First-principles data

| compound | system | functional | remark | site-projected s spin magnetisation (PAW sphere) [electrons] | n$_p$↑ − n$_p$↓ within the atomic PAW sphere [electrons] | d component of the site-projected spin magnetisation (PAW sphere) [electrons] |
|---|---|---|---|---|---|---|
| non-crystalline InGaZnO$_4$ | In atom (neighbours O at 2.02, 2.07, 2.08 and 2.18 Å; nearest metal Ga at 2.98 Å; 1.85 Å from the defect) at an O vacancy with one H 4.1 Å away (charge 0; as H on metal; the missing O was bonded to 2 In, 1 Ga and 1 Zn; the metals nearest to the vacant site are In at 1.9 Å, In at 2.1 Å, Zn at 2.2 Å, Ga at 3.3 Å and Ga at 3.4 Å) | LAK on r2SCAN geometries | a learned potential made the glass; it may ionize in a larger cell; this form is never the stable one in HSE06 | 0.011 | 0.016 | 0.012 |